First-principles data

Calculations on negative charge carriers (e⁻) in CaGa2TeO6 in C2/c, #15 with HSE06 with spin–orbit coupling yield a Seebeck coefficient at 600 K (doping 1e+18 per cm³) of -698 μV/K, a Seebeck coefficient at 600 K (doping 1e+19 per cm³) of -500 μV/K, a Seebeck coefficient at 600 K (doping 1e+20 per cm³) of -302 μV/K and a Seebeck coefficient at 600 K (doping 1e+21 per cm³) of -110 μV/K.